Computed values

- pristine W(100), one impact of a neutral 15 eV He atom, 0° off-normal, 0 K slab, initial line of flight 1.65 and 1.80 Å from two W atoms of the top layer, depth z positive into the slab from the outermost host atom: r2SCAN molecular dynamics (remark: one trajectory, not a mean) kinetic energy of the substrate at t = 16.2 fs 0.35 eV, kinetic energy of the substrate at t = 18.8 fs 0.95 eV, kinetic energy of the substrate at t = 25.7 fs 1.53 eV, kinetic energy of the substrate at t = 28.4 fs 1.49 eV, kinetic energy of the substrate at t = 31.1 fs 1.42 eV, kinetic energy of the substrate at t = 36.2 fs 1.22 eV
- dimerized Si(100) (2×1) with a single Cl chemisorbed on every dimer atom, one impact of a neutral 25 eV Ar atom, incident along the normal, aimed at a point 0.1 Å from the middle of the widest gap between the top atoms, on a line that passes 1.90 Å from Si 1.2 Å below the top and 0.15 Å from Si 2.5 Å below the top, slab at 0 K, depths below the host's highest atom, negative above it: r2SCAN molecular dynamics (remark: one trajectory, not a mean) kinetic energy of the substrate at t = 37.3 fs 0.35 eV, kinetic energy of the substrate at t = 43.4 fs 0.42 eV, kinetic energy of the substrate at t = 56.9 fs 4.85 eV, kinetic energy of the substrate at t = 102.7 fs 7.47 eV, kinetic energy of the substrate at t = 268.3 fs 6.95 eV, kinetic energy of the substrate at t = 388 fs 3.52 eV
- pristine Pt(111), one impact of a neutral 4 eV Xe atom, 45° off-normal incidence, aimed along a line 0.88 Å from one top-layer Pt atom and 1.29 Å from another, substrate temperature 0 K, depths relative to the highest substrate atom, negative above it: r2SCAN molecular dynamics (remark: one trajectory, not a mean) kinetic energy of the substrate at t = 401.2 fs 0.88 eV
- pristine monoclinic HfO2(-111), one impact of a neutral 5 eV F atom, incident along the normal, aimed at a point 0.1 Å from the highest Hf atom, on a line that passes 1.69 Å from O at the top and 0.10 Å from Hf 0.9 Å below the top, slab at 0 K, depths below the host's highest atom, negative above it: r2SCAN molecular dynamics (remark: the total energy wasn't well conserved; one trajectory, not a mean) kinetic energy of the substrate at t = 49.2 fs 1.96 eV, kinetic energy of the substrate at t = 60.7 fs 1.53 eV, kinetic energy of the substrate at t = 74.4 fs 1.12 eV, kinetic energy of the substrate at t = 115.4 fs 1.40 eV